Relaxed structures from a DFT study of these cases:
- a layer of atomic N on the Si/Ti-terminated C54-TiSi2(131) surface; axes a < b < c, 9.5 N atoms/nm²
- subsurface interstitial N under the Si/Ti-terminated C54-TiSi2(131) surface; axes a < b < c
- inward diffusion of N at the Si/Ti-terminated C54-TiSi2(131) surface; axes a < b < c
- outward diffusion of N at the Si/Ti-terminated C54-TiSi2(131) surface; axes a < b < c
- the transition state for diffusion of N into the Si/Ti-terminated C54-TiSi2(131) surface; axes a < b < c

They can include metastable forms, forms that only their symmetry keeps from distorting, and reference structures, such as a clean host or a free molecule. Many lattices were held, and may come from another functional. Learned potentials proposed many of the starting structures, and made any amorphous part.

A slab (7 N, 40 Si and 20 Ti atoms), relaxed in rev-vdW-DF2 with the first 18 atoms held:
67
Lattice="8.3057 0 0 -4.139 8.8658 0 0 0 23.3" pbc="T T F"
Si -1.577 3.965 5.5
Si 1.216 3.954 5.54
Ti 3.972 3.96 5.52
Ti -2.25 8.393 5.52
Si 0.507 8.398 5.5
Si 3.299 8.387 5.54
Si 0.493 1.588 6.075
Si 3.285 1.577 6.115
Ti 6.042 1.582 6.095
Ti -0.18 6.015 6.095
Si 2.576 6.021 6.075
Si 5.368 6.01 6.115
Ti -0.194 3.316 7.821
Si 2.562 3.321 7.801
Si 5.355 3.31 7.841
Si -0.868 7.743 7.841
Ti 1.889 7.749 7.821
Si 4.646 7.754 7.801
Si 4.614 0.96 8.321
Si -1.609 5.399 8.32
Ti 1.864 0.943 8.373
Si 7.43 0.929 8.381
Si 1.206 5.362 8.371
Ti 3.952 5.374 8.37
Si 1.195 2.656 10.148
Ti 3.941 2.673 10.105
Si 6.694 2.672 10.071
Ti -2.283 7.113 10.122
Si 0.476 7.102 10.066
Si 3.275 7.09 10.136
Ti -0.205 4.713 10.648
Si 0.461 0.307 10.67
Si 3.242 0.309 10.681
Ti 6.01 0.283 10.661
Si 2.549 4.734 10.652
Si 5.324 4.74 10.696
Si -0.889 6.478 12.32
Si 5.364 2.038 12.356
Ti 1.861 6.436 12.444
Ti -0.2 2.009 12.484
Si 2.591 2.05 12.487
Si 4.65 6.496 12.521
Si -1.603 4.105 12.812
Si 0.47 8.551 12.829
Si 1.237 4.03 12.912
Si 3.266 8.483 12.931
Ti 4.009 4.136 12.989
Ti -2.233 8.563 13.048
Si 0.299 5.901 14.364
Si 6.56 1.414 14.465
Ti 3.981 1.267 14.833
Ti -2.183 5.681 14.798
Si 0.745 1.076 14.91
Si 2.841 5.501 14.89
Ti 1.73 7.958 15.205
Si 5.017 3.484 15.339
Ti -0.224 3.557 15.288
Si -1.012 7.838 15.365
Si 4.571 7.811 15.681
N 1.597 4.64 15.874
N 3.201 6.867 15.94
N -1.861 4.166 16.007
N 0.248 8.717 16.122
N 0.923 2.124 16.287
N 3.813 2.723 16.307
N -2.298 7.103 16.253
Si 2.219 3.168 16.394

A slab (7 N, 40 Si and 20 Ti atoms), relaxed in rev-vdW-DF2 with the first 18 atoms held:
67
Lattice="8.3057 0 0 -4.139 8.8658 0 0 0 23.3" pbc="T T F"
Si -1.577 3.965 5.5
Si 1.216 3.954 5.54
Ti 3.972 3.96 5.52
Ti -2.25 8.393 5.52
Si 0.507 8.398 5.5
Si 3.299 8.387 5.54
Si 0.493 1.588 6.075
Si 3.285 1.577 6.115
Ti 6.042 1.582 6.095
Ti -0.18 6.015 6.095
Si 2.576 6.021 6.075
Si 5.368 6.01 6.115
Ti -0.194 3.316 7.821
Si 2.562 3.321 7.801
Si 5.355 3.31 7.841
Si -0.868 7.743 7.841
Ti 1.889 7.749 7.821
Si 4.646 7.754 7.801
Si 4.616 0.961 8.315
Si -1.613 5.393 8.327
Ti 1.866 0.943 8.357
Si 7.421 0.928 8.367
Si 1.207 5.363 8.381
Ti 3.95 5.374 8.383
Si 1.192 2.67 10.114
Ti 3.948 2.675 10.109
Si 6.702 2.66 10.068
Ti -2.266 7.094 10.129
Si 0.497 7.098 10.075
Si 3.279 7.098 10.152
Si 0.473 0.308 10.647
Si 3.276 0.287 10.656
Ti 6.027 0.289 10.705
Ti -0.235 4.72 10.67
Si 5.346 4.712 10.712
Si 2.544 4.753 10.658
Si 2.6 2.044 12.319
Ti -0.231 2.03 12.429
Si 5.354 2.07 12.392
Si -0.859 6.455 12.4
Si 4.671 6.483 12.425
Ti 1.847 6.455 12.478
Si 1.217 4.061 12.814
Si -1.604 4.118 12.918
Ti -2.219 8.545 12.936
Si 0.444 8.556 12.853
Si 3.33 8.477 12.967
Ti 3.96 4.122 13.127
Si 6.698 1.294 14.563
Si 1.235 1.475 14.56
Si 0.458 5.682 14.619
Si 3.319 6 14.627
Ti 3.924 1.359 14.821
Ti -2.186 5.707 14.9
Ti 1.559 7.913 15.209
Si 2.486 3.577 15.307
Si -1.149 7.95 15.289
Ti -0.314 3.319 15.542
Si 5.197 3.413 15.457
N -0.046 1.049 15.915
N 1.14 4.525 15.911
N 3.147 7.103 16.014
Si 4.414 8.216 16.109
N 0.128 8.781 16.085
N 3.763 2.9 16.248
N -1.824 4.272 16.207
N -2.455 7.368 16.225

A slab (7 N, 40 Si and 20 Ti atoms), relaxed in rev-vdW-DF2 with the first 18 atoms held:
67
Lattice="8.3057 0 0 -4.139 8.8658 0 0 0 23.3" pbc="T T F"
Si -1.577 3.965 5.5
Si 1.216 3.954 5.54
Ti 3.972 3.96 5.52
Ti -2.25 8.393 5.52
Si 0.507 8.398 5.5
Si 3.299 8.387 5.54
Si 0.493 1.588 6.075
Si 3.285 1.577 6.115
Ti 6.042 1.582 6.095
Ti -0.18 6.015 6.095
Si 2.576 6.021 6.075
Si 5.368 6.01 6.115
Ti -0.194 3.316 7.821
Si 2.562 3.321 7.801
Si 5.355 3.31 7.841
Si -0.868 7.743 7.841
Ti 1.889 7.749 7.821
Si 4.646 7.754 7.801
Si 4.613 0.966 8.32
Si -1.608 5.393 8.321
Ti 1.869 0.942 8.369
Si 7.428 0.93 8.371
Si 1.207 5.363 8.381
Ti 3.947 5.375 8.372
Si 1.191 2.657 10.134
Ti 3.939 2.68 10.122
Si 6.698 2.67 10.065
Ti -2.282 7.107 10.104
Si 0.471 7.106 10.071
Si 3.278 7.089 10.146
Ti 6.016 0.281 10.647
Si 0.465 0.302 10.651
Si 3.24 0.307 10.696
Ti -0.212 4.716 10.661
Si 2.544 4.74 10.668
Si 5.325 4.743 10.682
Si 5.334 2.046 12.318
Ti -0.222 2.002 12.444
Si -0.86 6.472 12.355
Si 2.567 2.063 12.518
Ti 1.882 6.44 12.484
Si 4.673 6.484 12.488
Si -1.614 4.118 12.828
Si 0.481 8.538 12.811
Si 1.184 4.049 12.935
Si 3.319 8.463 12.91
Ti 3.99 4.131 13.044
Ti -2.214 8.57 12.99
Si 6.52 1.463 14.364
Si 0.334 5.846 14.466
Ti 4.038 1.243 14.799
Ti -2.244 5.698 14.832
Si 0.758 1.068 14.89
Si 2.823 5.501 14.911
Ti -0.357 3.522 15.205
Si -1.203 7.913 15.338
Ti 1.859 7.988 15.287
Si 5.205 3.402 15.359
Si 2.486 3.377 15.699
N 7.819 0.205 15.873
N 1.115 2.434 15.943
N 0.223 8.597 16.01
N -1.841 4.281 16.118
N 3.925 2.665 16.256
N 3.008 6.554 16.284
N -2.409 7.153 16.304
Si 4.302 7.598 16.388

A slab (7 N, 40 Si and 20 Ti atoms), relaxed in rev-vdW-DF2 with the first 18 atoms held:
67
Lattice="8.3057 0 0 -4.139 8.8658 0 0 0 23.3" pbc="T T F"
Si -1.577 3.965 5.5
Si 1.216 3.954 5.54
Ti 3.972 3.96 5.52
Ti -2.25 8.393 5.52
Si 0.507 8.398 5.5
Si 3.299 8.387 5.54
Si 0.493 1.588 6.075
Si 3.285 1.577 6.115
Ti 6.042 1.582 6.095
Ti -0.18 6.015 6.095
Si 2.576 6.021 6.075
Si 5.368 6.01 6.115
Ti -0.194 3.316 7.821
Si 2.562 3.321 7.801
Si 5.355 3.31 7.841
Si -0.868 7.743 7.841
Ti 1.889 7.749 7.821
Si 4.646 7.754 7.801
Si 7.421 0.924 8.346
Si 4.607 0.962 8.336
Si -1.604 5.367 8.27
Si 1.205 5.366 8.368
Ti 3.956 5.375 8.394
Ti 1.871 0.938 8.494
Si 6.668 2.72 10.059
Ti 3.947 2.769 10.109
Ti -2.277 7.016 10.076
Si 0.505 7.114 10.073
Si 3.262 7.111 10.15
Si 1.218 2.8 10.179
Si 0.23 0.586 10.578
Ti 6.024 0.303 10.704
Ti -0.23 4.771 10.691
Si 2.557 4.812 10.719
N -2.29 8.819 10.683
Si 3.487 0.503 10.834
Si 5.328 4.732 10.76
Si 5.379 2.118 12.411
Si -0.834 6.51 12.424
Ti -0.221 2.123 12.497
Si 2.579 2.203 12.526
Ti 1.889 6.517 12.494
Si 4.66 6.536 12.507
Si -1.61 4.185 12.887
Si 0.476 8.587 12.881
Ti -2.231 8.651 12.927
Si 1.206 4.144 12.971
Si 3.338 8.54 12.97
Ti 4.006 4.214 13.099
Si 6.615 1.452 14.524
Si 0.403 5.883 14.539
Si 0.915 1.287 14.863
Ti 3.995 1.368 14.863
Ti -2.228 5.774 14.867
Si 2.996 5.751 14.932
Ti -0.373 3.543 15.244
Ti 1.683 7.992 15.247
Si -0.972 7.914 15.277
Si 5.293 3.47 15.366
Si 2.535 3.666 15.922
Si -3.718 8.122 15.947
N 1.204 2.624 16
N 3.245 7.099 16.066
N 0.219 8.815 16.133
N 3.973 2.821 16.249
N -1.8 4.382 16.173
N -2.277 7.266 16.19

A slab (7 N, 40 Si and 20 Ti atoms), relaxed in rev-vdW-DF2 with the first 18 atoms held:
67
Lattice="8.3057 0 0 -4.139 8.8658 0 0 0 23.3" pbc="T T F"
Si -1.577 3.965 5.5
Si 1.216 3.954 5.54
Ti 3.972 3.96 5.52
Ti -2.25 8.393 5.52
Si 0.507 8.398 5.5
Si 3.299 8.387 5.54
Si 0.493 1.588 6.075
Si 3.285 1.577 6.115
Ti 6.042 1.582 6.095
Ti -0.18 6.015 6.095
Si 2.576 6.021 6.075
Si 5.368 6.01 6.115
Ti -0.194 3.316 7.821
Si 2.562 3.321 7.801
Si 5.355 3.31 7.841
Si -0.868 7.743 7.841
Ti 1.889 7.749 7.821
Si 4.646 7.754 7.801
Si 7.429 0.917 8.344
Si 4.603 0.974 8.343
Si -1.589 5.414 8.255
Ti 1.864 0.936 8.373
Si 1.211 5.361 8.394
Ti 3.952 5.372 8.423
Si 6.809 2.6 10.032
Si 1.2 2.649 10.145
Ti -2.316 7.094 10.113
Si 0.447 7.118 10.075
Ti 3.968 2.699 10.186
Si 3.254 7.093 10.186
Si 5.514 4.68 10.466
Si 0.443 0.306 10.679
Si 3.21 0.305 10.726
Ti 5.993 0.281 10.703
Ti -0.188 4.717 10.659
Si 2.472 4.76 10.662
N 5.108 3.699 11.978
Si 5.251 1.935 12.424
Si -0.979 6.477 12.352
Ti -0.252 2.02 12.459
Si 2.491 2.067 12.489
Ti 1.822 6.452 12.486
Si 4.599 6.536 12.469
Si -1.58 4.168 12.836
Si 0.354 8.489 12.881
Si 1.132 4.076 12.986
Si 3.249 8.484 13.048
Ti -2.309 8.609 13.041
Ti 3.771 4.212 13.305
Si 6.495 1.484 14.487
Si 0.29 5.907 14.525
Ti 3.902 1.371 14.808
Si 0.808 1.282 14.875
Ti -2.345 5.738 14.856
Si 2.791 5.786 15.051
Ti -0.482 3.547 15.241
Si -1.097 7.921 15.309
Ti 1.545 8.034 15.265
Si 5.167 3.461 15.505
Si 2.485 3.515 15.689
N 1.066 2.617 16.011
Si 4.41 8.127 15.968
N -2.451 7.25 16.134
N -1.879 4.387 16.206
N 3.063 7.124 16.174
N 0.082 8.827 16.155
N 3.869 2.766 16.375

A slab (7 N, 40 Si and 20 Ti atoms), relaxed in rev-vdW-DF2 with the first 18 atoms held:
67
Lattice="8.3057 0 0 -4.139 8.8658 0 0 0 23.3" pbc="T T F"
Si -1.577 3.965 5.5
Si 1.216 3.954 5.54
Ti 3.972 3.96 5.52
Ti -2.25 8.393 5.52
Si 0.507 8.398 5.5
Si 3.299 8.387 5.54
Si 0.493 1.588 6.075
Si 3.285 1.577 6.115
Ti 6.042 1.582 6.095
Ti -0.18 6.015 6.095
Si 2.576 6.021 6.075
Si 5.368 6.01 6.115
Ti -0.194 3.316 7.821
Si 2.562 3.321 7.801
Si 5.355 3.31 7.841
Si -0.868 7.743 7.841
Ti 1.889 7.749 7.821
Si 4.646 7.754 7.801
Si 4.61 0.954 8.305
Si -1.603 5.38 8.325
Ti 1.866 0.95 8.376
Si 7.424 0.931 8.379
Si 1.198 5.365 8.384
Ti 3.958 5.374 8.397
Ti 3.924 2.651 10.087
Si 6.675 2.669 10.086
Ti -2.295 7.115 10.125
Si 0.461 7.087 10.091
Si 3.248 7.087 10.132
Si 1.209 2.692 10.154
Si 0.413 0.383 10.587
Si 3.265 0.32 10.691
Ti 5.998 0.27 10.659
Ti -0.218 4.707 10.703
Si 2.602 4.749 10.722
Si 5.317 4.651 10.729
N -2.62 7.002 12.076
Si 5.318 2.025 12.379
Si 2.575 2.113 12.417
Ti 1.825 6.456 12.431
Ti -0.207 2.027 12.477
Si -0.907 6.395 12.48
Si 0.414 8.525 12.831
Si -1.69 4.105 12.899
Si 3.137 8.561 12.907
Si 1.22 4.051 13.029
Ti -2.207 8.65 13.072
Ti 3.963 4.108 13.156
Si 4.397 6.542 13.21
Si 6.581 1.373 14.514
Si 0.403 5.766 14.585
Ti 3.965 1.247 14.853
Si 0.805 1.134 14.983
Ti -2.143 5.617 15.055
Ti 1.695 7.878 15.237
Ti -0.36 3.414 15.295
Si 2.718 5.385 15.268
Si 5.149 3.365 15.448
Si -1.016 7.825 15.393
Si 4.571 7.743 15.62
N 3.175 6.879 16.099
N 0.263 8.68 16.142
N 1.082 2.397 16.176
N 3.897 2.584 16.308
N -1.848 4.14 16.251
N -2.288 7.149 16.339
Si 2.42 3.383 16.627

A slab (7 N, 40 Si and 20 Ti atoms), relaxed in rev-vdW-DF2 with the first 18 atoms held:
67
Lattice="8.3057 0 0 -4.139 8.8658 0 0 0 23.3" pbc="T T F"
Si -1.577 3.965 5.5
Si 1.216 3.954 5.54
Ti 3.972 3.96 5.52
Ti -2.25 8.393 5.52
Si 0.507 8.398 5.5
Si 3.299 8.387 5.54
Si 0.493 1.588 6.075
Si 3.285 1.577 6.115
Ti 6.042 1.582 6.095
Ti -0.18 6.015 6.095
Si 2.576 6.021 6.075
Si 5.368 6.01 6.115
Ti -0.194 3.316 7.821
Si 2.562 3.321 7.801
Si 5.355 3.31 7.841
Si -0.868 7.743 7.841
Ti 1.889 7.749 7.821
Si 4.646 7.754 7.801
Si 4.613 0.961 8.327
Si -1.608 5.394 8.313
Ti 1.866 0.943 8.38
Si 7.428 0.926 8.382
Si 1.202 5.366 8.371
Ti 3.948 5.375 8.353
Ti 3.948 2.676 10.125
Si 6.712 2.654 10.087
Ti -2.279 7.113 10.113
Si 0.471 7.108 10.064
Si 3.283 7.084 10.139
Si 1.199 2.647 10.163
Si 2.548 4.731 10.634
Si 0.457 0.301 10.689
Si 3.248 0.301 10.702
Ti 6.023 0.273 10.688
Ti -0.193 4.715 10.673
Si 5.362 4.729 10.653
Si 5.358 2.026 12.389
Si -0.865 6.459 12.366
Ti 1.854 6.456 12.376
Si 4.637 6.485 12.355
Ti -0.214 1.988 12.512
Si 2.581 2.029 12.494
Si -1.611 4.094 12.811
Si 1.248 4.033 12.927
Si 0.476 8.532 12.853
Ti 3.986 4.126 12.979
Ti -2.224 8.533 13.035
Si 3.317 8.422 13.087
Si 6.53 1.345 14.515
Si 0.55 5.731 14.528
Ti -2.294 5.59 14.811
Ti 3.942 1.177 14.906
N 4.092 4.8 14.927
Si 0.841 1.047 15.056
Ti -0.31 3.417 15.206
Si -1.069 7.726 15.287
Ti 1.702 7.862 15.282
Si 4.942 3.367 15.593
Si 2.686 5.429 15.789
N -1.881 4.055 16.027
N 0.171 8.571 16.12
N 0.991 2.377 16.228
N -2.367 7.02 16.195
Si 4.482 7.902 16.241
N 3.788 2.478 16.447
N 3.073 6.985 16.474
Si 2.327 3.246 16.862

A slab (7 N, 40 Si and 20 Ti atoms), relaxed in rev-vdW-DF2 with the first 18 atoms held:
67
Lattice="8.3057 0 0 -4.139 8.8658 0 0 0 23.3" pbc="T T F"
Si -1.577 3.965 5.5
Si 1.216 3.954 5.54
Ti 3.972 3.96 5.52
Ti -2.25 8.393 5.52
Si 0.507 8.398 5.5
Si 3.299 8.387 5.54
Si 0.493 1.588 6.075
Si 3.285 1.577 6.115
Ti 6.042 1.582 6.095
Ti -0.18 6.015 6.095
Si 2.576 6.021 6.075
Si 5.368 6.01 6.115
Ti -0.194 3.316 7.821
Si 2.562 3.321 7.801
Si 5.355 3.31 7.841
Si -0.868 7.743 7.841
Ti 1.889 7.749 7.821
Si 4.646 7.754 7.801
Si 4.614 0.96 8.322
Si -1.609 5.398 8.32
Ti 1.864 0.942 8.373
Si 7.43 0.929 8.381
Si 1.205 5.363 8.371
Ti 3.952 5.374 8.369
Si 1.195 2.655 10.148
Ti 3.941 2.673 10.106
Si 6.693 2.672 10.071
Ti -2.283 7.112 10.122
Si 0.476 7.101 10.067
Si 3.275 7.089 10.136
Ti -0.206 4.712 10.648
Si 0.46 0.306 10.67
Si 3.242 0.309 10.681
Ti 6.011 0.281 10.662
Si 2.548 4.733 10.652
Si 5.324 4.739 10.695
Si -0.891 6.477 12.32
Si 5.365 2.037 12.356
Ti 1.861 6.435 12.443
Ti -0.2 2.007 12.483
Si 2.59 2.047 12.488
Si 4.649 6.494 12.522
Si -1.602 4.103 12.811
Si 0.469 8.55 12.828
Si 1.239 4.028 12.913
Si 3.269 8.481 12.934
Ti 4.009 4.133 12.988
Ti -2.233 8.562 13.051
Si 0.295 5.9 14.36
Si 6.563 1.411 14.465
Ti 3.982 1.263 14.836
Ti -2.185 5.678 14.798
Si 0.743 1.074 14.91
Si 2.844 5.492 14.89
Ti 1.733 7.956 15.204
Si 5.016 3.481 15.339
Ti -0.222 3.557 15.287
Si -1.01 7.833 15.365
Si 4.571 7.813 15.694
N 1.599 4.635 15.875
N 3.205 6.861 15.933
N -1.861 4.164 16.006
N 0.25 8.712 16.122
N 0.924 2.121 16.288
N 3.814 2.72 16.308
N -2.296 7.1 16.254
Si 2.22 3.164 16.395

A slab (7 N, 40 Si and 20 Ti atoms), relaxed in rev-vdW-DF2 with the first 18 atoms held:
67
Lattice="8.3057 0 0 -4.139 8.8658 0 0 0 23.3" pbc="T T F"
Si -1.577 3.965 5.5
Si 1.216 3.954 5.54
Ti 3.972 3.96 5.52
Ti -2.25 8.393 5.52
Si 0.507 8.398 5.5
Si 3.299 8.387 5.54
Si 0.493 1.588 6.075
Si 3.285 1.577 6.115
Ti 6.042 1.582 6.095
Ti -0.18 6.015 6.095
Si 2.576 6.021 6.075
Si 5.368 6.01 6.115
Ti -0.194 3.316 7.821
Si 2.562 3.321 7.801
Si 5.355 3.31 7.841
Si -0.868 7.743 7.841
Ti 1.889 7.749 7.821
Si 4.646 7.754 7.801
Si 4.612 0.963 8.323
Si -1.607 5.392 8.312
Ti 1.866 0.943 8.372
Si 7.425 0.931 8.38
Si 1.206 5.361 8.369
Ti 3.95 5.374 8.376
Si 1.175 2.674 10.125
Ti 3.927 2.681 10.13
Si 6.703 2.671 10.076
Ti -2.276 7.097 10.105
Si 0.495 7.089 10.081
Si 3.278 7.079 10.157
Si 3.28 0.264 10.648
Si 0.471 0.303 10.661
Ti 6.027 0.283 10.68
Ti -0.214 4.719 10.671
Si 2.529 4.733 10.704
Si 5.355 4.726 10.662
Ti -0.215 2.016 12.448
Si 2.54 2.013 12.372
Si 5.357 2.044 12.365
Si -0.841 6.475 12.392
Ti 1.878 6.441 12.491
Si 4.68 6.533 12.46
Si 0.46 8.553 12.82
Si -1.601 4.112 12.879
Ti 4.071 4.179 13.012
Si 3.296 8.483 12.993
Ti -2.237 8.572 13.019
Si 1.195 4.019 13.103
N 2.656 3.144 13.959
Si 6.553 1.475 14.49
Si 0.381 5.85 14.516
Ti 3.89 1.411 14.69
Ti -2.252 5.736 14.866
Si 0.781 1.231 14.963
Si 2.948 5.718 15.05
Ti 1.596 8.028 15.241
Ti -0.423 3.515 15.32
Si -1.085 7.963 15.313
Si 5.235 3.426 15.496
Si 2.481 3.479 15.77
Si 4.493 8.065 16.004
N 1.083 2.543 16.135
N 3.115 7.109 16.134
N 0.143 8.848 16.091
N -1.85 4.38 16.22
N -2.359 7.226 16.21
N 3.925 2.74 16.321

A slab (7 N, 40 Si and 20 Ti atoms), relaxed in rev-vdW-DF2 with the first 18 atoms held:
67
Lattice="8.3057 0 0 -4.139 8.8658 0 0 0 23.3" pbc="T T F"
Si -1.577 3.965 5.5
Si 1.216 3.954 5.54
Ti 3.972 3.96 5.52
Ti -2.25 8.393 5.52
Si 0.507 8.398 5.5
Si 3.299 8.387 5.54
Si 0.493 1.588 6.075
Si 3.285 1.577 6.115
Ti 6.042 1.582 6.095
Ti -0.18 6.015 6.095
Si 2.576 6.021 6.075
Si 5.368 6.01 6.115
Ti -0.194 3.316 7.821
Si 2.562 3.321 7.801
Si 5.355 3.31 7.841
Si -0.868 7.743 7.841
Ti 1.889 7.749 7.821
Si 4.646 7.754 7.801
Si 4.614 0.961 8.321
Si -1.608 5.398 8.32
Ti 1.864 0.942 8.372
Si 7.429 0.929 8.38
Si 1.209 5.361 8.374
Ti 3.952 5.374 8.37
Si 1.195 2.654 10.147
Ti 3.941 2.673 10.106
Si 6.695 2.67 10.071
Ti -2.283 7.111 10.122
Si 0.476 7.101 10.066
Si 3.274 7.089 10.136
Ti -0.206 4.711 10.649
Si 0.461 0.306 10.668
Si 3.242 0.309 10.681
Ti 6.012 0.281 10.663
Si 2.547 4.733 10.651
Si 5.324 4.738 10.695
Si -0.891 6.478 12.319
Si 5.365 2.037 12.355
Ti 1.859 6.434 12.445
Ti -0.201 2.004 12.486
Si 2.588 2.049 12.488
Si 4.65 6.492 12.516
Si -1.601 4.102 12.814
Si 0.468 8.548 12.827
Si 1.234 4.028 12.911
Si 3.272 8.475 12.937
Ti 4.009 4.133 12.993
Ti -2.233 8.563 13.039
Si 0.295 5.893 14.363
Si 6.554 1.41 14.466
Ti 3.975 1.26 14.834
Ti -2.197 5.67 14.8
Si 0.75 1.06 14.912
Si 2.843 5.504 14.891
Ti 1.721 7.95 15.2
Si 5.04 3.463 15.34
Ti -0.221 3.551 15.286
Si -1.021 7.829 15.354
Si 4.556 7.825 15.762
N 1.599 4.64 15.875
N 3.191 6.869 15.949
N -1.852 4.165 16.015
N 0.236 8.708 16.117
N 0.934 2.122 16.28
N 3.818 2.722 16.3
N -2.3 7.09 16.251
Si 2.226 3.169 16.386

A slab (7 N, 40 Si and 20 Ti atoms), relaxed in rev-vdW-DF2 with the first 18 atoms held:
67
Lattice="8.3057 0 0 -4.139 8.8658 0 0 0 23.3" pbc="T T F"
Si -1.577 3.965 5.5
Si 1.216 3.954 5.54
Ti 3.972 3.96 5.52
Ti -2.25 8.393 5.52
Si 0.507 8.398 5.5
Si 3.299 8.387 5.54
Si 0.493 1.588 6.075
Si 3.285 1.577 6.115
Ti 6.042 1.582 6.095
Ti -0.18 6.015 6.095
Si 2.576 6.021 6.075
Si 5.368 6.01 6.115
Ti -0.194 3.316 7.821
Si 2.562 3.321 7.801
Si 5.355 3.31 7.841
Si -0.868 7.743 7.841
Ti 1.889 7.749 7.821
Si 4.646 7.754 7.801
Si 4.608 0.958 8.308
Si -1.611 5.397 8.334
Ti 1.862 0.94 8.364
Si 7.428 0.93 8.386
Si 1.202 5.365 8.379
Ti 3.952 5.372 8.376
Si 1.184 2.66 10.131
Ti 3.94 2.687 10.091
Si 6.692 2.681 10.067
Ti -2.269 7.102 10.137
Si 0.488 7.093 10.08
Si 3.282 7.076 10.158
Si 3.27 0.296 10.649
Si 0.454 0.289 10.664
Ti 6.028 0.274 10.659
Ti -0.203 4.726 10.694
Si 2.555 4.74 10.67
Si 5.332 4.742 10.752
Si 5.36 2.044 12.341
Si 2.515 2.053 12.303
Si -0.86 6.453 12.428
Ti 1.849 6.457 12.423
Ti -0.219 2.009 12.455
Si 4.598 6.454 12.637
Si 0.482 8.545 12.806
Si -1.614 4.105 12.904
Si 1.214 4.065 12.98
Ti 3.935 4.057 13.036
Si 3.286 8.453 13.043
Ti -2.234 8.557 12.96
Si 6.605 1.426 14.491
Ti 3.885 1.355 14.573
Si 0.602 5.793 14.696
Si 0.866 1.204 14.848
Ti -2.122 5.77 14.919
N 3.666 3.305 15.136
Si 5.391 3.401 15.107
Ti -0.311 3.494 15.315
Si -1.171 7.997 15.29
Ti 1.557 8.085 15.326
N 4.167 0.103 16.041
Si 4.435 8.136 16.009
N 1.206 2.378 16.114
Si 2.344 3.609 16.189
N -1.891 4.273 16.158
N -2.444 7.24 16.22
N 3.017 7.548 16.678
Si 2.103 6.125 16.821
N 2.609 4.678 17.43

A slab (7 N, 40 Si and 20 Ti atoms), relaxed in rev-vdW-DF2 with the first 18 atoms held:
67
Lattice="8.3057 0 0 -4.139 8.8658 0 0 0 23.3" pbc="T T F"
Si -1.577 3.965 5.5
Si 1.216 3.954 5.54
Ti 3.972 3.96 5.52
Ti -2.25 8.393 5.52
Si 0.507 8.398 5.5
Si 3.299 8.387 5.54
Si 0.493 1.588 6.075
Si 3.285 1.577 6.115
Ti 6.042 1.582 6.095
Ti -0.18 6.015 6.095
Si 2.576 6.021 6.075
Si 5.368 6.01 6.115
Ti -0.194 3.316 7.821
Si 2.562 3.321 7.801
Si 5.355 3.31 7.841
Si -0.868 7.743 7.841
Ti 1.889 7.749 7.821
Si 4.646 7.754 7.801
Si 4.611 0.958 8.31
Si -1.61 5.396 8.33
Ti 1.864 0.94 8.373
Si 7.428 0.929 8.387
Si 1.2 5.367 8.377
Ti 3.954 5.373 8.372
Si 1.185 2.659 10.138
Ti 3.941 2.681 10.093
Si 6.699 2.673 10.073
Ti -2.275 7.103 10.131
Si 0.486 7.097 10.078
Si 3.28 7.077 10.155
Si 0.454 0.29 10.68
Si 3.27 0.292 10.662
Ti 6.028 0.275 10.672
Ti -0.206 4.729 10.684
Si 2.554 4.735 10.662
Si 5.34 4.733 10.723
Si 2.527 2.051 12.321
Si 5.361 2.033 12.363
Ti 1.862 6.463 12.402
Ti -0.224 2.007 12.466
Si -0.843 6.45 12.454
Si 4.615 6.452 12.536
Si 0.501 8.549 12.835
Si -1.634 4.101 12.883
Si 1.21 4.075 12.949
Ti 3.933 4.061 13.041
Ti -2.226 8.566 12.998
Si 3.328 8.425 13.13
Si 6.599 1.432 14.501
Ti 3.907 1.334 14.63
Si 0.557 5.833 14.589
Ti -2.175 5.795 14.849
Si 0.939 1.331 14.863
N 3.671 3.332 15.126
Si 5.393 3.408 15.123
Ti -0.315 3.572 15.296
Si -1.138 7.976 15.334
Ti 1.648 8.044 15.419
Si 4.336 8.201 15.84
N 4.211 0.053 16.094
N 1.213 2.566 16.093
Si 2.354 3.832 16.137
N -1.908 4.341 16.134
N -2.535 7.286 16.098
N 3.015 7.591 16.707
N 2.591 4.902 17.336
Si 3.136 6.313 18.026

A slab (7 N, 40 Si and 20 Ti atoms), relaxed in rev-vdW-DF2 with the first 18 atoms held:
67
Lattice="8.3057 0 0 -4.139 8.8658 0 0 0 23.3" pbc="T T F"
Si -1.577 3.965 5.5
Si 1.216 3.954 5.54
Ti 3.972 3.96 5.52
Ti -2.25 8.393 5.52
Si 0.507 8.398 5.5
Si 3.299 8.387 5.54
Si 0.493 1.588 6.075
Si 3.285 1.577 6.115
Ti 6.042 1.582 6.095
Ti -0.18 6.015 6.095
Si 2.576 6.021 6.075
Si 5.368 6.01 6.115
Ti -0.194 3.316 7.821
Si 2.562 3.321 7.801
Si 5.355 3.31 7.841
Si -0.868 7.743 7.841
Ti 1.889 7.749 7.821
Si 4.646 7.754 7.801
Si 4.611 0.957 8.325
Si -1.603 5.391 8.324
Ti 1.867 0.94 8.368
Si 7.424 0.931 8.382
Si 1.206 5.365 8.369
Ti 3.952 5.376 8.372
Si 1.198 2.662 10.14
Ti 3.959 2.668 10.13
Si 6.714 2.658 10.096
Ti -2.282 7.107 10.105
Si 0.469 7.096 10.061
Si 3.279 7.094 10.135
Si 2.562 4.735 10.625
Si 0.466 0.316 10.656
Si 3.25 0.293 10.678
Ti 6.014 0.29 10.684
Ti -0.219 4.712 10.696
Si 5.358 4.718 10.7
Ti 1.855 6.434 12.378
Si -0.862 6.47 12.377
Si 4.657 6.468 12.422
Ti -0.177 2.002 12.49
Si 2.612 2.023 12.454
Si 5.363 2.039 12.463
Si 0.48 8.51 12.827
Si 1.22 4.037 12.889
Si 3.302 8.474 12.917
Si -1.641 4.103 12.958
Ti 3.945 4.093 12.971
Ti -2.238 8.539 12.975
Si 6.638 1.314 14.493
Si 0.493 5.711 14.543
Si 3.114 6.109 14.542
Ti 4.042 1.15 14.816
Si 1.206 1.323 14.832
N 3.831 4.662 15.119
Si -0.965 7.601 15.128
Ti -0.274 3.418 15.229
Ti 5.795 5.261 15.17
Ti 1.593 7.874 15.232
Si 3.062 3.278 15.741
N 1.444 2.803 15.908
N 3.336 7.283 15.851
Si -3.54 8.16 16.013
N -2.275 7.012 16.075
N 0.106 8.567 16.105
N -1.79 3.967 16.299
N 4.226 2.329 16.443
Si 5.916 2.372 16.807
